DFT results

crystal; system; functional; remark; minimum Cl(molecule)–H(inhibitor) distance [angstrom]; precursor Mo height relative to the top of the undisturbed layer (highest heavy atom) [angstrom]; total Bader charge of the adsorbed molecule [e]
a-SiO2 with a surface OH coverage of 4.1 per nm²; "MoCl5 adsorbed on a full inhibitor layer of phenylphosphonic acid (bound by PhPO3H2 + OH* → PC6H6O3* + H2O; 3.4 per nm²), cell footprint 1.45 nm²"; r²SCAN+rVV10; "one patch of a glass that a learned potential made; the slab has a lower form"; 2.69; 0.9; -0.04
clean W(110); "MoCl5 adsorbed on a full inhibitor layer of p-toluidine (bound by toluidine → C7H8N* + ½ H2; 2.0 per nm²), cell footprint 1.48 nm²"; r²SCAN+rVV10; the adsorbed precursor is ionized, so this holds only at about one per cell; 2.10; 2.9; -1.10